* gas-phase abstraction Co(Me-amd)2 + CH3 → Co(CH3NC(CH2)NCH3)(Me-amd) + CH4, Me-amd: N,N'-dimethylacetamidinate: transition-state theory with Eckart tunneling on ωB97M-V//ωB97X-D3(BJ) (remark: not checked against measurements) log10 of the reaction probability per collision (100 °C, high-pressure limit) -9.1, log10 of the reaction probability per collision (200 °C, high-pressure limit) -8.2, log10 of the reaction probability per collision (300 °C, high-pressure limit) -7.5, log10 of the reaction probability per collision (400 °C, high-pressure limit) -6.9
* near-interface C_O defect in a-Al$_{2}$O$_{3}$/In$_{2}$O$_{3}$(001) (bixbyite), in the amorphous Al$_{2}$O$_{3}$, 0.4 Å away from interface 1: HISS (remark: one site in one model; one charge is only metastable; includes a wider rearrangement of the stack; the same calculation in HSE06 missed its lab check) transition level above valence band of bixbyite In2O3 (+4/+3) 3.86 eV, transition level above valence band of bixbyite In2O3 (+1/0) 3.89 eV
* amorphous In-Ga-Zn oxide (In:Ga:Zn = 1:3:6), O atom (neighbours Zn at 2.04 Å (which has 5 O), Zn at 2.07 Å (4 O), In at 2.08 Å (5 O), Zn at 2.15 Å (4 O); 2.41 Å from the defect) at an O vacancy (charge +2; the missing O was bonded to 1 In and 3 Zn; nearest metals Zn at 2.2 Å, Zn at 2.2 Å, Zn at 2.3 Å, In at 2.4 Å and Zn at 3.0 Å), 1 eV broadening, energy scale calibrated to ZnO's measured peak: LAK with a full core hole on r²SCAN geometries (remark: not checked against measurements; a learned potential made the glass; includes a lasting rearrangement of the glass) peak cross-section of the O K-edge absorption (1st of 4 peaks) 1.11 Mb, peak cross-section of the O K-edge absorption (2nd of 4 peaks) 0.71 Mb, peak cross-section of the O K-edge absorption (3rd of 4 peaks) 0.58 Mb, peak cross-section of the O K-edge absorption (4th of 4 peaks) 0.44 Mb
* monoclinic (P21/c) Hf0.25Zr0.75O2 with Ba on 3.12% of the cation sites and compensating vacancies on 1.56% of the O sites, stress-free, one quasi-random Zr24Hf7BaO63 cell: DFT (PBEsol) (remark: not checked against measurements) mean optical permittivity 5.21
* one F atom replacing one O atom in amorphous In-Ga oxide (In:Ga atomic ratio 3:1), at an O site with original In–O bond lengths of 2.06, 2.07 and 2.10 Å: DD-PBE0 (remark: a learned potential made the glass; not checked against measurements; one site in one model) Fermi level, counted upwards from the conduction band minimum, at which the ion takes two electrons and parts into a neutral O vacancy and a distant ion (charge +1) 0.75 eV
* wurtzite AlN, Au$_{Al}$, uncharged, 2 unpaired e⁻: r2SCAN meta-GGA (remark: rough, as its electronic state depends on the k-points) distance from Au to N (the 2 nearest N) 2.12 Å, stretching force constant between Au and N (the 2 nearest N) 7.6 eV/Å², distance from Au to N (the 3rd to 4th nearest N) 2.19 Å, stretching force constant between Au and N (the 3rd to 4th nearest N) 4.5 eV/Å²
* amorphous In-Ga-Zn oxide (In:Ga:Zn = 4:2:3), O atom (neighbours Ga at 1.84 Å (which has 4 O), Zn at 1.97 Å (4 O), In at 2.19 Å (5 O); 3.22 Å from the defect) at an O vacancy holding one H (charge 0; as H on metal; the missing O was bonded to 2 In and 2 Zn; nearest metals In at 1.9 Å, Zn at 2.2 Å, In at 2.3 Å, Zn at 2.3 Å and In at 3.3 Å): HSE06 on r²SCAN geometries (remark: not checked against measurements; a learned potential made the glass; this form is never the stable one in HSE06) isotropic ¹⁷O hyperfine coupling -85.0 MHz, principal ¹⁷O hyperfine value (smallest in size) -70.0 MHz, principal ¹⁷O hyperfine value (middle in size) -71.0 MHz, principal ¹⁷O hyperfine value (largest in size) -114 MHz
* reactant complex of the gas-phase abstraction Cu(Me-amd) + NH2 → Cu(CH3NC(CH3)NCH2) + NH3, doublet; Me-amd: N,N'-dimethylacetamidinate: ωB97X-D3(BJ) C-H distance (bond that the reaction breaks) 1.10 Å, C-H Mayer bond order (bond that the reaction breaks) 0.97, N-H distance (bond that the reaction forms) 4.44 Å, N-H Mayer bond order (bond that the reaction forms) 0.00
* indium gallium oxide (amorphous, 1 In per 1 Ga), In atom (bonded to 5 O at 2.01 to 2.51 Å), melt-quench model no. 6, without defects: HSE06 on r²SCAN geometries (remark: such values missed their lab check, which had only other elements; a learned potential made the glass) quadrupole coupling C_Q of ¹¹⁵In -265 MHz
* In-Ga-Zn oxide (amorphous, 5:1:6 metal atomic ratio), O atom (neighbours Zn at 2.05 Å (which has 4 O), In at 2.15 Å (6 O), In at 2.20 Å (5 O), In at 2.31 Å (5 O); 3.27 Å from the defect) at an O vacancy holding one H (charge 0; as H on metal; the missing O was bonded to 1 In, 1 Ga and 2 Zn; nearest metals Ga at 1.6 Å, In at 2.0 Å, Zn at 2.6 Å, Zn at 2.7 Å and Zn at 2.7 Å): LAK on r²SCAN geometries (remark: not checked against measurements; a learned potential made the glass; it may ionize in a larger cell; this form is never the stable one in HSE06) isotropic ¹⁷O hyperfine coupling -58.0 MHz, principal ¹⁷O hyperfine value (smallest in size) -48.3 MHz, principal ¹⁷O hyperfine value (middle in size) -48.5 MHz, principal ¹⁷O hyperfine value (largest in size) -77.2 MHz
* the reaction Ta(N(CH3)2)5(NH3)* → Ta(HN(CH3)2)(N(CH3)2)4(NH2)* on N-terminated ε-TaN(10-11): harmonic transition-state theory on r²SCAN+rVV10//rev-vdW-DF2 (remark: the same calculation in rev-vdW-DF2 missed its lab check on barriers; further bonds break past the saddle) log10 of the forward rate constant in s⁻¹ (200 °C) 7.8, log10 of the forward rate constant in s⁻¹ (300 °C) 8.2, log10 of the forward rate constant in s⁻¹ (400 °C) 8.4, log10 of the backward rate constant in s⁻¹ (300 °C) -0.4
* Al(CH$_{3}$)$_{2}$Cl on Al-terminated RuAl(100) pre-covered with 3.1 Cp nm⁻², slab area 1.61 × 10⁻¹⁴ cm² per cell: optB88-vdW//rev-vdW-DF2 (remark: the same calculation in rev-vdW-DF2 missed its lab check on clean surfaces; the clean surface's cell may differ in width; it binds differently on the clean surface) change in adsorption energy from the clean surface (positive if weaker) 0.80 eV
* amorphous Ga2O3, O atom (neighbours Ga at 1.78 Å (which has 4 O), Ga at 1.97 Å (6 O), Ga at 2.00 Å (6 O)), defect-free, quenched sample 8, 1 eV broadening, energy scale calibrated to ZnO's measured peak: r²SCAN with half a core hole (remark: such values missed their lab check; a learned potential made the glass) onset of the O K-edge absorption (where the cross-section reaches 0.25 Mb) 532.40 eV, centroid of the O K-edge absorption (over 528 to 548 eV) 539.35 eV, peak energy of the O K-edge absorption (1st of 3 peaks) 535.1 eV, peak energy of the O K-edge absorption (2nd of 3 peaks) 539.3 eV, peak energy of the O K-edge absorption (3rd of 3 peaks) 546.5 eV
* 2-atom Ir cluster on H-passivated Si(111) with one H per surface Si atom, lowest-energy isomer located, incl. any surface reaction: r²SCAN+rVV10 (remark: this method missed its lab check; an atom lies within the surface; it reacts with the surface, and a lower structure may well be missing) binding energy per atom against isolated adatoms (positive if bound) 0.59 eV, energy per atom relative to the bulk metal 1.40 eV
* 4H-SiC(0001) with one OH on every top-layer Si atom, ordered monolayer of the aminosilane C16H34F3NSi (O-H* + R-SiMe2(NMe2) → O-SiMe2R* + HNMe2, R = 12,12,12-trifluorododecyl), molecular coverage 2.04 nm⁻², 1 per periodic cell: BEEF-vdW on rev-vdW-DF2 geometries (remark: not checked against measurements; on the hexagonally stacked one of this polytype's two terraces; the reference surface relaxed to a lower form) reaction energy per molecule (from the uncoated surface and the gas, negative if favourable) -0.84 eV
* CaF2 [Fm-3m], Ti migration by the interstitial mechanism, path: the lowest for long-range travel, charge +2: DFT (PBEsol) (remark: not checked against measurements) migration barrier 3.22 eV, migration volume (positive if pressure raises the barrier) 11.9 Å³